First-principles data

formula, system, theory, remark, log10 of the high-pressure-limit rate constant (cm³ molecule⁻¹ s⁻¹) at 100 °C, log10 of the high-pressure-limit rate constant (cm³ molecule⁻¹ s⁻¹) at 200 °C, log10 of the high-pressure-limit rate constant (cm³ molecule⁻¹ s⁻¹) at 300 °C, log10 of the high-pressure-limit rate constant (cm³ molecule⁻¹ s⁻¹) at 400 °C
abstraction reaction IrH(CO)₄ + NH₂ → Ir(CO)₄ + NH₃ in the gas phase, -, transition-state theory with Eckart tunneling on PBE0-D3(BJ)//ωB97X-D3(BJ), "not checked against measurements; overstated, as the saddle lies below the reactants; strong spin-orbit coupling is left out", -12.0, -12.1, -12.2, -12.2
the gas-phase ligand exchange HfCl4 + SiF4 → HfCl3F + SiClF3, -, transition-state theory with Eckart tunneling on CCSD(T)//ωB97X-D3(BJ), "not checked against measurements; part of the path wasn't followed, so the barrier may be higher; its basis overbinds saddles with such heavy atoms, so the barrier is probably too low", -24.9, -22.6, -21.0, -19.9
insertion reaction HfF₄ + SiHCl → Hf(SiHClF)F₃ in the gas phase, -, transition-state theory with Eckart tunneling on r2SCAN-D4//ωB97X-D3(BJ), "the same calculation in ωB97M-V missed its lab check on rates; in ωB97M-V at 300 °C it's limited by collisions, so only an upper bound; overstated, as the saddle lies below the reactants; may be far slower at low pressure", -9.5, -9.5, -9.4, -9.4
ligand-exchange channel of the gas-phase MoI₄ + SiH₃N(CH₃)₂ reaction leading to Mo(N(CH₃)₂)I3 + SiH₃I, -, transition-state theory with Eckart tunneling on PW6B95-D3(BJ)//ωB97X-D3(BJ), not checked against measurements, -19.2, -18.4, -17.9, -17.5
gas-phase reaction GeH₂(NH₂)₂ + NH₃ → GeH(NH₂)₃ + H₂, -, transition-state theory with Eckart tunneling on r2SCAN-D4//ωB97X-D3(BJ), the same calculation in ωB97M-V missed its lab check on rates, -34.3, -30.1, -27.3, -25.3
gas-phase abstraction Rh(cod)Cp + F → Rh(cyclo[CH2CH2CHCHCH2CHCHCH])Cp + HF, "cod: 1,5-cyclooctadiene", transition-state theory with Eckart tunneling on ωB97M-V//ωB97X-D3(BJ), "not checked against measurements; in ωB97M-V at 300 °C it's limited by collisions, so only an upper bound; overstated, as the saddle lies below the reactants", -9.3, -9.2, -9.2, -9.2
the gas-phase protolysis NbF4I + HI → NbF3I2 + HF, -, transition-state theory with Eckart tunneling on r2SCAN-D4//ωB97X-D3(BJ), the same calculation in ωB97M-V missed its lab check on rates, -18.2, -17.2, -16.5, -16.1
gas-phase silylation NiCp(NO) + SiH4 → Ni(SiH3)(NO) + CpH, -, transition-state theory with Eckart tunneling on ωB97M-V//ωB97X-D3(BJ), not checked against measurements; spin-contaminated, -34.3, -29.4, -26.2, -23.9